First-principles data

Compound & Case & Theory & Remark & Average phonon-defect scattering rate at 1.5 THz due to the mass difference only [ns⁻¹] & Average phonon-defect scattering rate at 2 THz due to the mass difference only [ns⁻¹] & Average phonon-defect scattering rate at 3 THz due to the mass difference only [ns⁻¹] & Average phonon-defect scattering rate at 4 THz due to the mass difference only [ns⁻¹] & Average phonon-defect scattering rate at 6 THz due to the mass difference only [ns⁻¹] \\
\hline
beta-Ga$_2$O$_3$ & gold substituting for gallium (AuGa), octahedral Ga site, +2 charge state, free-carrier scattering neglected, defect concentration 1×10²⁰ cm⁻³ & PBEsol (partly with r²SCAN force constants) + T-matrix and Boltzmann transport & the same calculation in r2SCAN missed its lab check on dopants that give free carriers & 2.8 & 18 & 83 & 48 & 23 \\